Calculated properties

Cu3Nb2O8 (space group P-1); DFT (r2SCAN) (remark: not the ground state); average volume per atom: 11.5 Å³ per atom
Rh2CuAl3 (space group P2/m); r2SCAN+rVV10; average volume per atom: 13.1 Å³ per atom